Simulation summary

Br6 Li2 U1 (space group P-31c, no. 163) by r2SCAN+rVV10 → uranium site moment 1.96 μB
Ca2 Ga1 Sr1 (space group Pnma, no. 62) by r2SCAN → strontium site moment 0.10 μB, calcium site moment 0.08 μB, gallium site moment -0.06 μB
Cu1 Fr1 Pu1 S3 (space group Cmcm, no. 63) by r2SCAN+rVV10 → copper site moment -0.11 μB, plutonium site moment 4.10 μB
Al5 Ba5 Ga1 (space group P-6m2, no. 187) by r2SCAN → gallium site moment 0.32 μB
Co3 Mn4 Rh1 (space group I4/mmm, no. 139) by r2SCAN → manganese site moment 3.19 μB, rhodium site moment 0.30 μB
Sr3Ni2PuO9 (space group P-3m1) by r2SCAN+U → nickel site moment 1.42 μB, plutonium site moment 1.65 μB
Ir2 Ni8 Zn1 (space group C2/m, no. 12) by r2SCAN → iridium site moment 0.57 μB, zinc site moment -0.03 μB
LaWFe11 (space group Imm2) by r2SCAN → lanthanum site moment -0.31 μB, tungsten site moment -0.71 μB